{"formula": "rutile SnO2", "sg": "P42/mnm", "case": "Cr on Sn's site, charge -1, spin 3/2, about D2h symmetry, nucleus: O with 1 Cr at 2.02 Å and 2 Sn at 2.03 to 2.04 Å, 2.02 Å from the atom with the most spin, mean of 4 alike", "xc": "DFT-HSE06", "¹⁷O hyperfine coupling (Axx + Ayy + Azz)/3 [MHz]": 3.25, "uniaxial hyperfine constant b of the oxygen-17 nucleus (A∥ = a + 2b) [MHz]": -1.19, "¹⁷O nuclear quadrupole coupling e²Qq/h [MHz]": 6.27, "nuclear quadrupole coupling asymmetry η": 0.38, "spin density integrated over the atom's Voronoi cell [electrons]": 0.014, "atomic s spin population ρs (PAW sphere) [electrons]": -0.001}
{"formula": "HfSiO4", "sg": "I41/amd", "case": "F on O's site next to Si on Hf's site, charge +2, spin 1/2, about C1 symmetry, nucleus: O with 1 Si at 1.64 Å and 2 Hf at 2.15 to 2.23 Å, 2.55 Å from the atom with the most spin", "xc": "DFT-HSE06", "¹⁷O hyperfine coupling (Axx + Ayy + Azz)/3 [MHz]": -15.8, "uniaxial hyperfine constant b of the oxygen-17 nucleus (A∥ = a + 2b) [MHz]": -16.5, "spin density integrated over the atom's Voronoi cell [electrons]": 0.094, "atomic s spin population ρs (PAW sphere) [electrons]": 0.003, "Np↑ − Np↓ in the atom's PAW sphere [electrons]": 0.084}
{"formula": "alpha-quartz SiO2", "case": "Mg-on-Si substitution adjacent to a S-on-O substitution, charge +1, spin 1/2, about C1 symmetry, nucleus: O with 1 Si at 1.57 Å and 1 Mg at 1.84 Å, 3.06 Å from the atom with the most spin", "xc": "PBEsol on HSE06 geometries", "remark": "this charge is never the stable one", "¹⁷O hyperfine coupling (Axx + Ayy + Azz)/3 [MHz]": -4.71, "uniaxial hyperfine constant b of the oxygen-17 nucleus (A∥ = a + 2b) [MHz]": -1.94, "¹⁷O nuclear quadrupole coupling e²Qq/h [MHz]": -2.37, "spin density integrated over the atom's Voronoi cell [electrons]": 0.014}
{"formula": "MgO", "sg": "Fm-3m", "case": "Na on Mg's site next to interstitial H, charge -1, spin 1/2, about C3v symmetry, nucleus: O with 1 H at 2.00 Å and 6 Mg at 2.05 to 2.19 Å, 2.0 Å from the atom with the most spin", "xc": "DFT-HSE06", "remark": "this charge is never the stable one", "¹⁷O hyperfine coupling (Axx + Ayy + Azz)/3 [MHz]": -74.5, "uniaxial hyperfine constant b of the oxygen-17 nucleus (A∥ = a + 2b) [MHz]": -16.4, "¹⁷O nuclear quadrupole coupling e²Qq/h [MHz]": -0.04, "spin density integrated over the atom's Voronoi cell [electrons]": 0.096, "atomic s spin population ρs (PAW sphere) [electrons]": 0.009, "Np↑ − Np↓ in the atom's PAW sphere [electrons]": 0.080}
{"formula": "α-Al2O3", "sg": "R-3c", "case": "Ga on Al's site next to interstitial Cu, charge 0, spin 1/2, about C3 symmetry, nucleus: O with 3 Al at 1.80 to 1.90 Å and 1 Cu at 2.16 Å, 2.31 Å from the atom with the most spin, mean of 3 alike", "xc": "DFT-HSE06", "remark": "this charge is never the stable one", "¹⁷O hyperfine coupling (Axx + Ayy + Azz)/3 [MHz]": -145, "uniaxial hyperfine constant b of the oxygen-17 nucleus (A∥ = a + 2b) [MHz]": -17.6, "¹⁷O nuclear quadrupole coupling e²Qq/h [MHz]": -2.05, "nuclear quadrupole coupling asymmetry η": 0.87, "spin density integrated over the atom's Voronoi cell [electrons]": 0.112, "atomic s spin population ρs (PAW sphere) [electrons]": 0.016}
{"formula": "rutile (TiO2)", "case": "Rh-on-Ti substitution, charge 0, spin 1/2, about C2h symmetry, nucleus: O with 3 Ti at 1.94 to 1.98 Å, 4.08 Å from the atom with the most spin, mean of 4 alike, the higher in isotropic coupling's size of 2 such", "xc": "DFT-HSE06", "¹⁷O hyperfine coupling (Axx + Ayy + Azz)/3 [MHz]": -0.69, "uniaxial hyperfine constant b of the oxygen-17 nucleus (A∥ = a + 2b) [MHz]": -0.75, "¹⁷O nuclear quadrupole coupling e²Qq/h [MHz]": 1.70, "nuclear quadrupole coupling asymmetry η": 0.85, "spin density integrated over the atom's Voronoi cell [electrons]": 0.004, "Np↑ − Np↓ in the atom's PAW sphere [electrons]": 0.003}
{"formula": "wurtzite ZnO", "sg": "P63mc", "case": "Ag on Zn's site next to In on Zn's site, charge +1, spin 1/2, about C1 symmetry, nucleus: O with 4 Zn at 1.97 to 2.01 Å, 3.06 Å from the atom with the most spin", "xc": "DD-PBE0 on HSE06 geometries", "¹⁷O hyperfine coupling (Axx + Ayy + Azz)/3 [MHz]": -7.63, "uniaxial hyperfine constant b of the oxygen-17 nucleus (A∥ = a + 2b) [MHz]": -2.28, "¹⁷O nuclear quadrupole coupling e²Qq/h [MHz]": 0.64, "spin density integrated over the atom's Voronoi cell [electrons]": 0.014}
{"formula": "baddeleyite (ZrO2)", "case": "Rh-on-Zr substitution, charge +1, spin 1, about C1 symmetry, nucleus: O with 1 Rh at 1.82 Å and 2 Zr at 2.37 to 2.43 Å, 1.82 Å from the atom with the most spin", "xc": "DD-PBE0 on HSE06 geometries", "¹⁷O hyperfine coupling (Axx + Ayy + Azz)/3 [MHz]": -17.6, "uniaxial hyperfine constant b of the oxygen-17 nucleus (A∥ = a + 2b) [MHz]": -20.9, "¹⁷O nuclear quadrupole coupling e²Qq/h [MHz]": 3.25, "spin density integrated over the atom's Voronoi cell [electrons]": 0.515}
{"formula": "β-Ga2O3", "case": "C-on-O substitution adjacent to a Ge-on-Ga substitution, charge 0, spin 1/2, on the Ga site with 4 O at a mean 1.84 Å and the O site with 3 Ga at a mean 1.87 Å, about C1 symmetry, nucleus: O with 3 Ga at 1.85 to 1.94 Å, 2.96 Å from the atom with the most spin", "xc": "DFT-HSE06", "¹⁷O hyperfine coupling (Axx + Ayy + Azz)/3 [MHz]": -11.4, "uniaxial hyperfine constant b of the oxygen-17 nucleus (A∥ = a + 2b) [MHz]": -4.59, "¹⁷O nuclear quadrupole coupling e²Qq/h [MHz]": 6.63, "nuclear quadrupole coupling asymmetry η": 0.09, "spin density integrated over the atom's Voronoi cell [electrons]": 0.031, "atomic s spin population ρs (PAW sphere) [electrons]": 0.001}
{"formula": "C-type Y2O3", "case": "Bi-on-Y substitution, charge -1, spin 1/2, on the Y site with 6 O at a mean 2.28 Å, about C3 symmetry, nucleus: O with 4 Y at 2.25 to 2.32 Å, 5.69 Å from the atom with the most spin, mean of 3 alike", "xc": "DD-PBE0 on HSE06 geometries", "remark": "this charge is never the stable one", "¹⁷O hyperfine coupling (Axx + Ayy + Azz)/3 [MHz]": -1.29, "uniaxial hyperfine constant b of the oxygen-17 nucleus (A∥ = a + 2b) [MHz]": -0.29, "¹⁷O nuclear quadrupole coupling e²Qq/h [MHz]": -0.85, "spin density integrated over the atom's Voronoi cell [electrons]": 0.001}
{"formula": "ordered Hf0.5Zr0.5O2", "sg": "Pc", "case": "Au-on-Hf substitution, polar orthorhombic phase, Hf and Zr in alternate (001) planes, charge 0, spin 1/2, about C1 symmetry, nucleus: O with 1 Au at 2.05 Å, 1 Hf at 2.19 Å and 2 Zr at 2.20 to 2.32 Å, 2.56 Å from the atom with the most spin", "xc": "r2SCAN on HSE06 geometries", "remark": "in a test radical the isotropic part was over 25% off the all-electron value", "¹⁷O hyperfine coupling (Axx + Ayy + Azz)/3 [MHz]": -12.7, "uniaxial hyperfine constant b of the oxygen-17 nucleus (A∥ = a + 2b) [MHz]": -5.75}
{"formula": "HfO2", "sg": "Pca21", "case": "Y on Hf's site next to Y on Hf's site, charge -1, spin 1/2, about C1 symmetry, nucleus: O with 2 Hf at 2.12 to 2.15 Å, 1 O at 2.37 Å and 1 Y at 2.38 Å, with the most spin", "xc": "DFT-HSE06", "remark": "this charge is never the stable one; the electron may be partly the host's own", "¹⁷O hyperfine coupling (Axx + Ayy + Azz)/3 [MHz]": -49.6, "uniaxial hyperfine constant b of the oxygen-17 nucleus (A∥ = a + 2b) [MHz]": -104, "¹⁷O nuclear quadrupole coupling e²Qq/h [MHz]": -11.5, "nuclear quadrupole coupling asymmetry η": 0.14, "spin density integrated over the atom's Voronoi cell [electrons]": 0.671, "atomic s spin population ρs (PAW sphere) [electrons]": 0.011}
{"formula": "rutile GeO2", "sg": "P42/mnm", "case": "Ir-on-Ge substitution, charge 0, spin 1/2, about D2h symmetry, nucleus: O with 3 Ge at 1.86 to 1.92 Å, 3.47 Å from the atom with the most spin, mean of 4 alike", "xc": "DFT-HSE06", "¹⁷O hyperfine coupling (Axx + Ayy + Azz)/3 [MHz]": 0.91, "uniaxial hyperfine constant b of the oxygen-17 nucleus (A∥ = a + 2b) [MHz]": 0.25, "¹⁷O nuclear quadrupole coupling e²Qq/h [MHz]": 7.99, "nuclear quadrupole coupling asymmetry η": 0.04, "spin density integrated over the atom's Voronoi cell [electrons]": 0.001, "Np↑ − Np↓ in the atom's PAW sphere [electrons]": 0.001}
{"formula": "hexagonal La2O3", "case": "Al-on-La substitution adjacent to a Ge-on-La substitution, charge 0, spin 1/2, about C1 symmetry, nucleus: O with 1 Ge at 1.80 Å and 3 La at 2.55 to 2.71 Å, 1.8 Å from the atom with the most spin, mean of 2 alike", "xc": "PBEsol on HSE06 geometries", "remark": "this charge is never the stable one", "¹⁷O hyperfine coupling (Axx + Ayy + Azz)/3 [MHz]": -38.6, "uniaxial hyperfine constant b of the oxygen-17 nucleus (A∥ = a + 2b) [MHz]": -15.9, "¹⁷O nuclear quadrupole coupling e²Qq/h [MHz]": -4.85, "spin density integrated over the atom's Voronoi cell [electrons]": 0.101}
{"formula": "tetragonal TiSrO3", "case": "Na-on-Sr substitution adjacent to a Sc-on-Ti substitution, charge -1, spin 1/2, about C1 symmetry, nucleus: O with 1 Ti at 1.88 Å, 1 Sc at 2.06 Å, 1 Na at 2.70 Å and 2 Sr at 2.70 to 2.87 Å, 2.53 Å from the atom with the most spin", "xc": "DFT-HSE06", "remark": "this charge is never the stable one; some of the distortion may be the host's own", "¹⁷O hyperfine coupling (Axx + Ayy + Azz)/3 [MHz]": -22.8, "uniaxial hyperfine constant b of the oxygen-17 nucleus (A∥ = a + 2b) [MHz]": -23.3, "¹⁷O nuclear quadrupole coupling e²Qq/h [MHz]": -2.73, "nuclear quadrupole coupling asymmetry η": 0.08, "spin density integrated over the atom's Voronoi cell [electrons]": 0.142, "atomic s spin population ρs (PAW sphere) [electrons]": 0.004}
{"formula": "ZrSiO4", "sg": "I41/amd", "case": "Al on Si's site next to P on Si's site, charge +1, spin 1/2, about Cs symmetry, nucleus: O with 1 Si at 1.63 Å and 2 Zr at 2.12 to 2.31 Å, 2.79 Å from the atom with the most spin, mean of 2 alike", "xc": "DFT-HSE06", "¹⁷O hyperfine coupling (Axx + Ayy + Azz)/3 [MHz]": -5.50, "uniaxial hyperfine constant b of the oxygen-17 nucleus (A∥ = a + 2b) [MHz]": -5.80, "¹⁷O nuclear quadrupole coupling e²Qq/h [MHz]": 2.87, "nuclear quadrupole coupling asymmetry η": 0.87, "spin density integrated over the atom's Voronoi cell [electrons]": 0.031, "atomic s spin population ρs (PAW sphere) [electrons]": 0.001}
{"formula": "bixbyite In2O3", "case": "Be-on-In substitution, charge 0, spin 1/2, on the In site with 6 O at a mean 2.19 Å, about C1 symmetry, nucleus: O with 4 In at 2.16 to 2.28 Å, 2.62 Å from the atom with the most spin", "xc": "DD-PBE0 on HSE06 geometries", "remark": "a lower, rearranged state exists", "¹⁷O hyperfine coupling (Axx + Ayy + Azz)/3 [MHz]": -14.7, "uniaxial hyperfine constant b of the oxygen-17 nucleus (A∥ = a + 2b) [MHz]": -16.4, "¹⁷O nuclear quadrupole coupling e²Qq/h [MHz]": -1.16, "spin density integrated over the atom's Voronoi cell [electrons]": 0.092}